We ran HSE06 on C on O's site next to Sr on Zr's site in monoclinic ZrO2 [P21/c] (charge -1, spin 1/2, on the O site with 3 Zr at a mean 2.09 Å, about C1 symmetry, nucleus: O with 1 C at 1.44 Å and 3 Zr at 2.22 to 2.25 Å, 1.44 Å from the atom with the most spin) and found that its principal ¹⁷O hyperfine value (smallest in size) is 1.51 MHz, its principal ¹⁷O hyperfine value (middle in size) is 3.39 MHz, its principal ¹⁷O hyperfine value (largest in size) is -33.8 MHz and its core-polarization part of the isotropic ¹⁷O hyperfine coupling is 8.74 MHz.
We ran ωB97M-V/SMD//B3LYP-D4 on the reaction of HCl with Al(OH)2(H2O)–AsH2 (model compound for AlAs) that cleaves the Al–As linkage in aqueous solution (3 further explicit waters, etchant at 1 mol/L, its parts already together, direct path with no adduct) (remark: this method missed its lab check; includes the metal's uptake of water; the metal may hold too few waters) and found that its electronic energy of the reactant complex relative to the separated reactants is -84.3 kJ/mol, its electronic energy of the first transition state relative to the separated reactants (H transfer) is -24.3 kJ/mol, its electronic energy of the intermediate relative to the separated reactants (with the bond whole and no new group other than water on the metal) is -129.5 kJ/mol, its electronic energy of the second transition state relative to the separated reactants (Al-Cl forms and Al-As breaks) is -93.2 kJ/mol and its electronic energy of the product complex relative to the separated reactants is -140.9 kJ/mol.
When the reaction Cu* + Cl* + 2 PMe3(g) → Cu vacancy + CuCl(PMe3)2(g) at a top Cu atom (originally bonded to 3 Cl) on CuCl(110) (1.60 nm² cell) is calculated with r2SCAN+rVV10 (remark: not checked against measurements; the whole slab distorted, so it may not be the real surface), the overall reaction energy per atom removed is -0.57 eV.
We ran r2SCAN+rVV10 on aniline adsorbed on bare tetragonal SrTiO3(001), TiO2-ended (coverage 0.83 per nm², intact) (remark: the real surface's reconstruction is left out) and found that its deformation energy of the surface is 0.15 eV, its deformation energy of the adsorbate is 0.03 eV, its interaction energy of the deformed adsorbate and surface is -1.70 eV and its nonlocal dispersion term of the adsorption energy is -0.46 eV.
When sodium diffusion via vacancies in Ru2Al3 intermetallic [#139] (on Ru's site, paired with a vacancy of Ru) is calculated with optB86b-vdW on r2SCAN geometries (remark: not checked against measurements; an upper bound; activation energies built on it missed their lab check), the migration barrier (within the (001) plane) is 3.27 eV, the upper bound on the migration barrier (in all three dimensions) is 6.40 eV and the top of the highest hop in which the guest moves (above the lowest guest-vacancy pair) is 1.64 eV.
When Si on Ga's site next to interstitial H in zinc-blende GaP [F-43m] (charge +1, spin 1/2, about C3v symmetry, nucleus: P with 1 Si at 2.24 Å and 3 Ga at 2.38 to 2.41 Å, 4.31 Å from the atom with the most spin, mean of 3 alike) is calculated with HSE06 (remark: this charge is never the stable one; the isotropic part lacks core polarization), the principal ³¹P hyperfine value (smallest in size) is -1.34 MHz, the principal ³¹P hyperfine value (middle in size) is 2.60 MHz and the principal ³¹P hyperfine value (largest in size) is 22.5 MHz.
When Va_O–Sc_Hf in m-HfO2 (charge +2, spin 1/2, on the O site with 3 Hf at a mean 2.08 Å, about C1 symmetry, nucleus: Hf with 7 O at 2.04 to 2.26 Å, 4.61 Å from the atom with the most spin) is calculated with HSE06 (remark: the isotropic part lacks core polarization), the principal ¹⁷⁷Hf hyperfine value (smallest in size) is 1.84 MHz, the principal ¹⁷⁷Hf hyperfine value (middle in size) is 1.88 MHz and the principal ¹⁷⁷Hf hyperfine value (largest in size) is 5.46 MHz.
We ran RPBE ΔSCF on r2SCAN+rVV10 geometries on a C atom (bonded to H and 2 C, and to W of the surface) of intact adsorbed HfCp(NMe2)3 on adsorbate-free W (110) facet (coverage 0.88 per nm²) (remark: not checked against measurements; partly dissociated, with a bond stretched by over 18%) and found that its core-level C 1s binding-energy shift (relative to C bonded to H, 2 C and Hf in gaseous HfCp(NMe2)3, after adding the adsorbate-free surface's work function) is -0.97 eV.
We ran LAK ΔSCF on r2SCAN geometries on a Ga atom (with a share of the trapped electrons; neighbours O at 1.86, 1.91 and 1.91 Å; nearest metal Ga at 2.41 Å; 1.0 Å from the defect) at an O vacancy with one H 2.2 Å away (charge -1; as H on metal; the missing O was bonded to 1 In and 2 Ga; the metals nearest to the vacant site are Ga at 1.0 Å, Ga at 1.8 Å, In at 2.7 Å, In at 3.0 Å and Zn at 3.4 Å) in a-InGaZnO (In:Ga:Zn = 2:1:1) (remark: not checked against measurements; a learned potential made the glass; metals trap two of the electrons, and in HSE06 such forms are almost never as stable as charge +1; without the cell's charged background, about 0.2 eV higher per unit of positive charge) and found that its core-level Ga 2p binding-energy shift (relative to its element's mean in the defect-free film) is -0.53 eV.
We ran PBEsol ΔSCF on r2SCAN+rVV10 geometries on a Cl atom (in Cl2MoO; bonded to Mo, and to Ti of the surface; Cl-Mo 2.44 Å, Cl-surface Ti 2.58 Å) of reacted MoOCl4 (split into Cl2Mo (on Si and Ti), O (on Si and Ti) and 2 × Cl (on Ti)) on clean (001) face of TiSi2 in the C54 structure (coverage 0.64 per nm²) (remark: not checked against measurements; the thin slab distorts; the surface is metastable, as it has a lower form; other products may be lower) and found that its core-level Cl 2p3/2 binding-energy shift (relative to Cl bonded to Mo in gaseous MoOCl4, after adding the adsorbate-free surface's work function) is -3.56 eV.
We ran r²SCAN on IrAl3 intermetallic [#194] (Na3As-type structure, in shear on (0001) along [-12-10], other stresses relaxed) and found that its distance between the Ir-Al neighbours that the load stretches most (at 17.5% shear strain) is 3.055 Å.
When W replacing Ni at the coincidence-site interface joining the (110) face of NiAl to the (110) face of body-centred cubic Ta (one solute atom per 0.70 nm², matched at 2:3 surface cells, rotated by 0°, Ta strained by 0.1% and 0.1%) is calculated with PBEsol (remark: the same calculation in r2SCAN missed its lab check; an idealized interface, with no sites tried inside the Ta; the conductor would break within itself first), the Rice-Wang change in the work of separation per solute atom (negative if embrittling) (solute on the NiAl fracture surface) is 0.85 eV.